With ωB97X-D3(BJ), we obtain for the exchange reaction TaH3I2(g) + BH3(g) → TaH4I(g) + BH2I(g) a Ta-H distance (new bond in the first product) of 1.75 Å, a Ta-H Mayer bond order (new bond in the first product) of 0.97, a Hirshfeld charge on the Ta in the first product of 0.52 e, a B-I distance (new bond in the second product) of 2.10 Å, a B-I Mayer bond order (new bond in the second product) of 1.36 and a Hirshfeld charge on the B in the second product of 0.12 e.
With ωB97X-D3(BJ), we obtain for the reactant complex of the gas-phase abstraction TaH3Cp2 + Cl → TaH2Cp2 + HCl (doublet state) a Ta-H distance (bond that the reaction breaks) of 1.75 Å, a Ta-H Mayer bond order (bond that the reaction breaks) of 0.89, a Cl-H distance (bond that the reaction forms) of 5.14 Å and a Cl-H Mayer bond order (bond that the reaction forms) of 0.00.
Calculations on the reactant complex of the gas-phase protolysis TaH3Cp2 + CH3CH2OH → TaH2(CH3CH2O)Cp2 + H2 (singlet) with ωB97X-D3(BJ) yield a Ta-H distance (bond that the reaction breaks) of 1.76 Å, a Ta-H Mayer bond order (bond that the reaction breaks) of 0.85, a H-O distance (bond that the reaction breaks) of 0.97 Å, a H-O Mayer bond order (bond that the reaction breaks) of 0.90, a Ta-O distance (bond that the reaction forms) of 3.74 Å and a Ta-O Mayer bond order (bond that the reaction forms) of 0.00.
With ωB97X-D3(BJ), we obtain for the gas-phase protolysis TaH3Cp2 + PH3 → TaH2(PH2)Cp2 + H2 a Ta-H distance (reacting bond in the first reactant) of 1.77 Å, a Ta-H Mayer bond order (reacting bond in the first reactant) of 0.92, a Hirshfeld charge on the Ta in the first reactant of 0.25 e, a H-P distance (reacting bond in the second reactant) of 1.42 Å and a H-P Mayer bond order (reacting bond in the second reactant) of 0.98.
Calculations on the exchange reaction TaBr5(g) + SiH(CH3)3(g) → TaHBr4(g) + SiBr(CH3)3(g) with ωB97X-D3(BJ) yield a Ta-H distance (new bond in the first product) of 1.72 Å, a Ta-H Mayer bond order (new bond in the first product) of 0.95, a Hirshfeld charge on the Ta in the first product of 0.47 e, a Si-Br distance (new bond in the second product) of 2.24 Å, a Si-Br Mayer bond order (new bond in the second product) of 1.06 and a Hirshfeld charge on the Si in the second product of 0.37 e.